Calculated properties

| crystal | space group | case | method | remark | result |
|---|---|---|---|---|---|
| aqueous oxidation of the Si-Sb bond of SiH2(OH)-SbH2 (a cluster model of antimony-doped silicon) by peracetic acid | - | 3 extra explicit H2O, [etchant] = 1 M, multistep oxidation pathway | ωB97M-V/SMD//B3LYP-D4 | this method missed its lab check | Gibbs energy of the reactant complex relative to the separated reactants (25 °C) 19.5 kJ/mol; Gibbs energy of the first transition state relative to the separated reactants (Sb-O forms and O-O breaks, 25 °C) 91.1 kJ/mol; Gibbs energy of the first intermediate relative to the separated reactants (with the bond whole after the oxidant has split, 25 °C) -233.8 kJ/mol; Gibbs energy of the second intermediate relative to the separated reactants (with the bond whole after the oxidant has split, 25 °C) -226.3 kJ/mol; Gibbs energy of the third transition state relative to the separated reactants (Si-O forms and Si-Sb breaks, 25 °C) -179.6 kJ/mol; Gibbs energy of the product complex relative to the separated reactants (25 °C) -409.8 kJ/mol |
| zinc-blende boron phosphide | F-43m | chromium-on-boron substitution | HSE06 | this method missed its lab check on levels | zero phonon line (electron capture at charge +1) 1.20 eV |
| reaction Rh(hfac)* → Rh* + hfac* on Rh(111) | - | hfac: hexafluoroacetylacetonate | optB88-vdW//rev-vdW-DF2 | the same calculation in rev-vdW-DF2 missed its lab check | activation barrier from the adsorbed reactant 0.41 eV |
| atomic O adsorbed on Ru(0001), with a quarter layer of O in hcp hollows (2×2) | - | adsorbate loading of 0.99 per nm² | rev-vdW-DF2 | a bond of the surface opens | shortest bond from adsorbate O to surface Ru 1.98 Å |